DFT results

ZrPd$_2$Si$_2$ (space group I4/mmm, #139) (constrained to the ZrNi$_2$Si$_2$ lattice) was studied in LDA (VWN), where its electronic DOS in a window of about ±0.2 eV centered on the Fermi energy equals 0.507 states/eV per atom.
Pt (space group Fm-3m) (+2.4% shear strain between [110] and [001]) was studied in rev-vdW-DF2, where its electronic DOS in a window of about ±0.2 eV centered on the Fermi energy equals 1.828 states/eV per atom, its average electron speed at the Fermi level equals 4.133 10⁵ m/s, its isotropically averaged Drude plasma energy equals 8.597 eV, its orientation-averaged ρλ product equals 3.647 10⁻¹⁶ Ω m², its E$_{strained}$ − E$_{unstrained}$ equals 1.869 meV per atom and its shear stress equals 1.729 GPa. When unstrained Pt (fcc, Fm-3m) is measured, the plasma energy is 5.15 eV (optical).
antiperovskite MgCNi$_3$ was studied in revPBE, where its electronic DOS in a window of about ±0.2 eV centered on the Fermi energy equals 0.919 states/eV per atom.
Within RPBE, D022 HfAl$_3$ is found to have an electronic DOS in a window of about ±0.2 eV centered on the Fermi energy of 0.323 states/eV per atom and an average electron speed at the Fermi level of 6.485 10⁵ m/s.
Within DFT (PBEsol), Pt2Si (space group I4/mmm) is found to have an electronic DOS in a window of about ±0.2 eV centered on the Fermi energy of 0.249 states/eV per atom, an average electron speed at the Fermi level of 10.55 10⁵ m/s, a G$_{Hill}$ of 68.69 GPa, a Hill-averaged Young's modulus of 187.5 GPa, a c$_{11}$ of 315.3 GPa and a c$_{12}$ of 218.4 GPa.
PtAg (space group R$\bar{3}$m, #166) (constrained to the PtCu lattice) was studied in AM05, where its electronic DOS in a window of about ±0.2 eV centered on the Fermi energy equals 0.366 states/eV per atom and its average electron speed at the Fermi level equals 8.506 10⁵ m/s.
LaAl$_2$Sb$_2$ (space group P$\bar{3}$m1, #164) was studied in WC, where its electronic DOS in a window of about ±0.2 eV centered on the Fermi energy equals 0.642 states/eV per atom.
CuNi2Si (space group Fm-3m) (on the lattice of LiNi2Si) was studied in r2SCAN meta-GGA, where its electronic DOS in a window of about ±0.2 eV centered on the Fermi energy equals 0.472 states/eV per atom, its average electron speed at the Fermi level equals 6.550 10⁵ m/s and its largest single-site spin moment (m$_{max}$) equals 0.000 μB.
cubic LuH$_2$ was studied in LDA (VWN)+SOC, where its electronic DOS in a window of about ±0.2 eV centered on the Fermi energy equals 0.198 states/eV per atom and its average electron speed at the Fermi level equals 6.997 10⁵ m/s.
SnH$_2$ (space group I4/mmm, #139) was studied in DFT (PBEsol), where its electronic DOS in a window of about ±0.2 eV centered on the Fermi energy equals 0.223 states/eV per atom and its average electron speed at the Fermi level equals 10.85 10⁵ m/s.
Within DFT-LDA, HfZrNb$_2$N$_4$ (space group P$\bar{6}$m2, #187) is found to have an electronic DOS in a window of about ±0.2 eV centered on the Fermi energy of 0.371 states/eV per atom.
CuAl$_6$ (space group R$\bar{3}$, #148) was studied in LDA+SOC, where its electronic DOS in a window of about ±0.2 eV centered on the Fermi energy equals 0.372 states/eV per atom.